Simulation summary

Compound	Symmetry	Case	Theory	Remark	Result
GaCd2CuS4	Cm	zinc-for-gallium substitution (Zn(Ga)), 1-in-4 replacement	DFT-PBEsol	-	theoretical occupied-unoccupied gap 0.000 eV
L12 AlNi3	-	lead-for-nickel substitution (Pb(Ni)), 8.33% Pb doping	DFT-r2SCAN	-	average bond length at the dopant site (12 nearest neighbors) 2.653 Å; atomic volume change ΔΩ/Ω0 7.474 %
ZnHg3S2Se2	Pmm2	arsenic-for-selenium substitution (As(Se)), 1-in-8 replacement	vdW-DF3-opt1	-	theoretical occupied-unoccupied gap 0.000 eV
(110) Zn2AuTi surface	F-43m	11.0 Å thick film	DFT (LDA)	-	work function φ 4.75 eV
orthorhombic Co2Si	-	lithium-for-cobalt substitution (Li(Co)) (site 1 of 2), 1-in-16 replacement	DFT-PBEsol	-	ΔE_sub 0.33 eV
Cu3Ag4	C2/m	-	TM	-	density of states within about 0.2 eV of the Fermi energy 0.285 states/eV per atom
(001) Pb2SeO4F2 surface	C2/c	8.3 Å thick film	DFT-HSE06	-	theoretical minimum direct energy gap 5.315 eV
Zn3HgS4	R3m	neutral missing sulfur atom (v(S)) (site 4 of 8), supercell size: 48 atoms	DFT-HSE06	-	average outward movement of the atoms coordinating the defect site -0.198 Å; largest displacement magnitude among host-lattice atoms 0.564 Å
Al5Ag3	P3m1	-	DFT (LDA)	-	density of states within about 0.4 eV of the Fermi energy 0.362 states/eV per atom
Sc4O	Pm-3m	-	DFT (LDA)	-	density of states within about 0.4 eV of the Fermi energy 1.406 states/eV per atom
NiPdGe	P21/m	-	DFT-PBEsol	-	density of states within about 0.4 eV of the Fermi energy 0.233 states/eV per atom
In3Pd2	-	(100) slab, thickness ~11 Å, Tl replacing the outermost In atoms	DFT-HSE06	-	work function φ 4.30 eV
Ga6PAs4Sb	Pm	neutral missing gallium atom (v(Ga)) (next to 2 As, 1 P and 1 Sb), supercell size: 24 atoms	SCAN	-	theoretical occupied-unoccupied gap 0.000 eV
AlGaPdLa	R3m	cadmium-for-gallium substitution (Cd(Ga)), 1-in-8 replacement	r²SCAN+SOC	doubtful: it includes the strain energy of another functional's geometry	ΔE_sub 1.01 eV
(010) NiVGe surface	P21/m	4.0 Å thick film	DFT-r2SCAN	-	mean nearest-neighbour distance 2.226 Å; extent of the slab's atomic coordinates along the surface normal 2.514 Å; shortest interatomic distance 1.961 Å
AlWMoTa	I4/mmm	-	MACE-MPA-0 (machine-learned potential)	-	cell volume per atom 16.2 Å³ per atom
In4P3Sb	P1	germanium-for-antimony substitution (Ge(Sb)) (site 1 of 2), 1-in-4 replacement	mBEEF	doubtful: it includes the strain energy of another functional's geometry	ΔE_sub 0.63 eV
face-centered cubic Au	-	-	HSEsol	-	density of states within about 0.4 eV of the Fermi energy 0.232 states/eV per atom
CaRu2P2	I4/mmm	Sr substituting for Ca, 1 in 5	DFT-PBEsol	-	density of states within about 0.4 eV of the Fermi energy 0.310 states/eV per atom
IrAsTe	P213	(001) surface, 12.3 Å film	DFT-HSE06	-	theoretical band gap 0.85 eV
ScY3La3Se8	R-3m	neutral scandium-on-lanthanum antisite defect (Sc(La)), 30-atom cell, μi = μi(pure element)	DFT-r2SCAN	-	energy of formation 1.24 eV
(10-10) Zr7Hf2 surface	P-62m	14.9 Å thick film	HSE12s	-	work function φ 4.27 eV
Pb4CaSe5	I4/m	-	DFT-HSE06	-	volumetric mass density 7.275 g/cc; mean nearest-neighbour distance 3.016 Å; unit-cell edge length a 9.700 Å; lattice parameter c 6.131 Å; average distance from Se to its 6 nearest neighbors 3.067 Å
Ga7InTeSe7	P3m1	antimony-for-selenium substitution (Sb(Se)) (site 3 of 7), 1-in-21 replacement	rVV10	doubtful	total magnetization of the cell 0.379 μ_B; maximum site-projected spin moment 0.052 μ_B